r2SCAN meta-GGA run on LiScCl3 (Fddd) finished: magnetic moment = 0.00 μ_B/atom
r2SCAN meta-GGA run on Pd3Pt3Cu2Zn4 (P4/mmm) finished: magnetic moment = 0.00 μ_B/atom
r2SCANh run on rock-salt BaTe finished: magnetic moment = 0.00 μ_B/atom
r2SCAN+rVV10 run on monoclinic SrIBr (P21/c, #14) finished: magnetic moment = 0.00 μ_B/atom
r2SCAN meta-GGA run on monoclinic KTlF4 (potassium thallium fluoride) (P2/c, #13) finished: magnetic moment = 0.00 μ_B/atom
r2SCAN meta-GGA run on HoH2 (Fm-3m) (remark: 4f moments left out) finished: magnetic moment = 0.00 μ_B/atom
r2SCAN meta-GGA run on rhombohedral K3AlZrBr10 (potassium aluminum zirconium bromide) (R3m, #160) finished: magnetic moment = 0.00 μ_B/atom
GGA-PBE run on tetragonal Nb4SiSb2 (I4/mcm, #140) finished: magnetic moment = 0.00 μ_B/atom
HSE06 hybrid DFT run on orthorhombic BaLu2ThO6 (barium lutetium thorium oxide) (Pmc21, #26) finished: magnetic moment = 0.00 μ_B/atom
HSE06 hybrid DFT run on rhombohedral KLaO2 (potassium lanthanum oxide) (R-3m, #166) finished: magnetic moment = 0.00 μ_B/atom
r2SCAN meta-GGA run on monoclinic LiSrVO4 (lithium strontium vanadium oxide) (P21/c, #14) finished: magnetic moment = 0.00 μ_B/atom
r2SCAN+U run on monoclinic Na3Fe3TiO8 (sodium iron titanium oxide) (P2/m, #10) finished: magnetic moment = 0.00 μ_B/atom
r2SCAN meta-GGA run on trigonal La2Tc3O9 (lanthanum technetium oxide) (P-3m1, #164) finished: magnetic moment = 0.00 μ_B/atom
r2SCAN meta-GGA run on Li4Mg2Ru2O9 (C2/m) finished: magnetic moment = 0.00 μ_B/atom
GGA-PBE run on orthorhombic Os-Ir-Be compound OsIr3Be4 (Cmmm, #65) finished: magnetic moment = 0.00 μ_B/atom
r2SCAN+U run on triclinic Li2Ni3Al2O8 (lithium nickel aluminum oxide) (P1, #1) (remark: the magnetic order is undecided) finished: magnetic moment = 0.13 μ_B/atom